DFT results

HSE06-D3//r²SCAN+rVV10 run on HF/H/Si0.5Ge0.5(100)-(2×1) with 1 ML H, i.e. one H per surface dimer atom, coverage 0.82 per nm², intact (remark: not checked against measurements; one random arrangement of the alloy) finished: binding energy to the surface (negative if bound) = -0.19 eV
HSE06 on r²SCAN geometries run on non-crystalline In–Ga–Zn oxide with [In]:[Ga]:[Zn] = 4:2:3, Ga atom (neighbours O at 1.83, 1.88, 1.89 and 2.28 Å; nearest metal Zn at 2.83 Å; 1.8 Å from the defect) at an O vacancy (charge +1; the missing O was bonded to 1 In and 2 Ga; nearest metals Ga at 1.8 Å, In at 1.9 Å, Ga at 2.9 Å, In at 3.0 Å and Zn at 3.3 Å) (remark: a learned potential made the glass; this form is never the stable one in HSE06) finished: s-channel spin population in the atom's projector augmented-wave sphere = 0.034 electrons, p contribution to the atom's net spin in its projector augmented-wave (PAW) sphere = 0.063 electrons, d-orbital spin population in the atom's PAW sphere = 0.014 electrons
DFT (r2SCAN) run on Ta2N (P-31m), O trapped at a vacancy of N, the lowest of the inequivalent N sites, O next to 6 Ta finished: minimum O-Ta distance = 2.20 angstrom, O–vacancy distance (vacancy on the nearest ideal N site) = 0.00 angstrom
r²SCAN+rVV10 run on freestanding (011)-oriented HfO2 thin film 8 cation layers thick, cut from the ferroelectric orthorhombic Pca2_1 phase, polar axis c, in-plane lattice relaxed, with areas as cut, with 1 × (OH⁻ added on the positive face and H⁺ added on the negative face) per 37 Å² cell (remark: not checked against measurements) finished: effective coordination number (ECN) in cation layer 7, counting from the positively polarised face = 6.8, effective coordination number (ECN) in cation layer 8, counting from the positively polarised face = 5.3
r²SCAN+rVV10//rev-vdW-DF2 run on adsorbed SiClI2 on Si-terminated NbSi2(10-12) (remark: the same calculation in rev-vdW-DF2 missed its lab check) finished: ΔE_form (ref. HCl(g), SiH4(g), HI(g), H2(g)) = -3.53 eV
r²SCAN-D4//ωB97X-D3(BJ) run on gaseous GaH3(NMe3), name: trihydrido(trimethylamine)gallium (remark: not checked against measurements; the ion is at best metastable) finished: E(neutral) − E(anion) at the optimised anion geometry (weakly bound fragments) = 1.20 eV
a collision-limit estimate on ωB97M(2)//PBE0-D3(BJ) run on gas-phase reaction GeCl2(OiPr)2 → GeCl2(OiPr) + OiPr (remark: not checked against measurements) finished: upper limit of log10 k∞ (k∞ in s⁻¹) at 200 °C = -21.4, upper limit of log10 k∞ (k∞ in s⁻¹) at 300 °C = -14.1, upper limit of log10 k∞ (k∞ in s⁻¹) at 400 °C = -8.9
TASK on r²SCAN geometries run on rhombohedral InGaZnO4 (R3m) with Nb substituting for 11.1% of the In (1.4×10²¹ dopants per cm³), crystal with Ga and Zn in separate layers, periodic array of neutral dopants, at the undoped r2SCAN lattice, site symmetry m, no spin-orbit coupling (remark: not checked against measurements; another form is close in energy, and other methods may prefer it; dopant states pin the Fermi level, so the carrier count is an estimate) finished: mean energy of the third-lowest majority-spin Nb d level in the conduction band (above the valence band edge) = 3.75 eV, bottom of the third-lowest majority-spin Nb d level in the conduction band (above the valence band edge) = 3.62 eV, top of the third-lowest majority-spin Nb d level in the conduction band (above the valence band edge) = 3.82 eV, filling of the third-lowest majority-spin Nb d level in the conduction band = 3.0 %, share on Nb of the third-lowest majority-spin Nb d level in the conduction band = 77 %
ωB97M-V/SMD//B3LYP-D4 with 12 explicit outer waters run on aqueous half-reaction [V(OH)(H2O)5]²⁺ + H⁺ + e⁻ ⇌ [V(H2O)6]²⁺ (remark: the method's mean absolute error on like measurements is 0.19 V) finished: E⁰ vs. standard hydrogen electrode = 0.03 V
LAK on r²SCAN geometries run on amorphous InGaZnO4 with a low mass density of 5.53 g cm⁻³, O atom (neighbours Ga at 1.81 Å (which has 3 O), Zn at 1.96 Å (4 O), In at 2.07 Å (5 O); 2.7 Å from the defect) at an O vacancy (charge +1; the missing O was bonded to 2 In, 1 Ga and 1 Zn; nearest metals Zn at 1.7 Å, Ga at 1.9 Å, In at 2.3 Å, In at 2.7 Å and Zn at 3.8 Å) (remark: not checked against measurements; a learned potential made the glass; this form is never the stable one in HSE06) finished: contact hyperfine parameter for O-17 = -29.4 MHz, smallest-magnitude principal value of the ¹⁷O hyperfine tensor = -16.6 MHz, principal value of A(¹⁷O) with the second-largest magnitude = -17.0 MHz, ¹⁷O hyperfine coupling Azz (largest-magnitude principal value) = -54.6 MHz
CCSD(T)//ωB97X-D3(BJ) run on unimolecular decomposition of HfCl2I(g) to HfCl2(g) and I(g) (remark: not checked against measurements; includes a large, rough spin-orbit shift; spin-contaminated) finished: bond strength (BDE, 0 K) = 3.56 eV
harmonic transition-state theory on rev-vdW-DF2 run on the reaction CHCHC* → CHCC* + H* on N-terminated ε-TaN(10-11) (remark: this method missed its lab check on barriers; a much lower path may exist) finished: decadic logarithm of the forward rate coefficient in s⁻¹ at 200 °C = -3.0, decadic logarithm of the forward rate coefficient in s⁻¹ at 300 °C = 0.0, decadic logarithm of the forward rate coefficient in s⁻¹ at 400 °C = 2.1, base-10 logarithm of the per-site reverse rate constant in s⁻¹ at 300 °C and unit coverages = -4.7